Computed values

## GeSCl2 (Pnna, No. 52)
an optimally tuned hybrid (PBE-based, with a spin-orbit correction) results
calculated difference between the minimum direct gap and the fundamental gap with the optimally tuned hybrid functional: 0.08 eV

## InVO4 (I41/amd)
an optimally tuned hybrid (PBE-based, with a spin-orbit correction) results
calculated difference between the minimum direct gap and the fundamental gap with the optimally tuned hybrid functional: 0.00 eV